First-principles data

compound  symmetry  theory  result
orthorhombic Cr3COF3  Imm2, No. 44  r2SCAN+rVV10  average volume per atom 10.6 Å³ per atom
beta1-K2ThF6  -  r2SCAN0  calculated energy gap 10.23 eV